DFT (r2SCAN) predicts that the recoil ejection of HfF from the surface of m-HfO2(-111) (bare, then O exchanged for 2 F, 3.1/nm²) (kick along the outward normal to the group HfF as a whole with ligands that it shared with its neighbours, which has 4 Hf-O, 2 Hf-F and 1 F-Hf bonds to the surface and whose Hf lies 1.78 Å below the highest atom, 1.31 nm² cell at 0 K) has an avg. Bader charge (bonded F neighbors, pre-kick) of -0.77 e, an avg. Bader charge (bonded Hf neighbors, pre-kick) of 2.66 e and an avg. Bader charge (bonded O neighbors, pre-kick) of -1.29 e.